First-principles data

At the r2SCAN+rVV10 level, an I atom (in I3Ti; bonded to Ti; one of 2 alike) of reacted TiI4 (split into I3Ti (on Ni) and I (on Al and Ni)) on clean (110)-oriented NiAl surface (coverage 1.08 per nm²) (remark: other products may be lower) shows an internuclear distance of the iodine-titanium bond of 2.62 Å and a vertical position with respect to the top non-H surface atom prior to adsorption of 3.2 Å.

At the r2SCAN+rVV10 level, an I atom (bonded to Ti; one of 2 alike) of intact adsorbed TiI4 on a-SiO2 (4.1 OH/nm²) (coverage 0.69 per nm²) (remark: one small patch, and a learned potential made the glass; the surface is metastable, as it has a lower form) shows an internuclear distance of the iodine-titanium bond of 2.72 Å and a vertical position with respect to the top non-H surface atom prior to adsorption of -0.9 Å.

According to r2SCAN+rVV10, an I atom (bonded to Ti) of intact adsorbed TiI4 on (2×2)-O_hcp/Ru(0001) at θ_O = 0.25 (coverage 0.99 per nm²) (remark: partly dissociated, with a bond stretched by over 18%; at best metastable, as a reacted form is lower; a bond of the surface opens) has an internuclear distance of the iodine-titanium bond of 2.64 Å and a vertical position with respect to the top non-H surface atom prior to adsorption of 3.8 Å.

According to r2SCAN+rVV10, an I atom (bonded to Ti of the surface; one of 2 alike) of intact adsorbed SiH2I2 on clean (100)-oriented TiN surface (coverage 0.86 per nm²) (remark: partly dissociated, with a bond stretched by over 18%) has a bond length between adsorbate I and surface Ti of 2.85 Å and a vertical position with respect to the top non-H surface atom prior to adsorption of 2.8 Å.